- Al(CH3)2BrCl adsorbed on Al-terminated D023-ZrAl3(110): rev-vdW-DF2 nearest surface Al distance from adsorbate Br 2.57 Å, nearest surface Al distance from adsorbate Cl 2.40 Å, r(Al–Br) within the adsorbate 2.49 Å, r(Al–C) within the adsorbate 1.95 Å, r(Al–Cl) within the adsorbate 2.32 Å